Computed values

At the DFT (PBEsol) level, the (0 1 0) surface of Co-Ni-Al compound CoNiAl₅ (space group #8) (5.6 Å film) shows a DOS within ~0.2 eV of EF of 0.621 states/eV per atom.
At the DFT (PBE) level, the (101) surface of MoNi (space group P4/mmm) (12.8 Å film) shows a DOS within ~0.2 eV of EF of 1.004 states/eV per atom.
According to AM05, the C54 TiSi₂(0 0 1) surface (6.4 Å film) has a DOS within ~0.2 eV of EF of 0.865 states/eV per atom.
According to rev-vdW-DF2, a sheet of FeCoSeTe (space group Pmm2) (3 layers) (remark: doubtful) has a DOS within ~0.2 eV of EF of 0.549 states/eV per atom.
According to DFT (PBE), the (010) surface of Pd3P (space group Pnma) (11.1 Å film) has a DOS within ~0.2 eV of EF of 0.346 states/eV per atom.
At the DFT (PBEsol) level, the Hf-Pd-Bi compound HfPdBi (space group #107) shows a DOS within ~0.2 eV of EF of 0.482 states/eV per atom and an avg. Fermi velocity vF of 5.306 10⁵ m/s.
At the r2SCAN meta-GGA level, the (1 0 0) surface of W-Mo compound W₃Mo₂ (space group #12) (6.4 Å film) shows a DOS within ~0.2 eV of EF of 0.883 states/eV per atom.
At the DFT (PBEsol) level, the iron silicide Fe₂Si (space group #164) shows a DOS within ~0.2 eV of EF of 0.587 states/eV per atom, a spin polarization near EF of 51.72 % and a maximum local spin moment of 2.517 Bohr magnetons.